First-principles data

compound; space group; theory; result
Ca8ZnCd3Si4; Pm-3m; MS-PBEl; theoretical band gap 0.00 eV
Sr4Ag; Fdd2; DFT-PBEsol; energy of formation -0.07 eV per atom